Computed values

Zn5Ir2La [Immm] was studied in DFT (r2SCAN), where its perceptual lightness L* equals 83, its a* equals 0.00, its CIELAB yellow-blue coordinate b* equals 6 and its C* equals 6.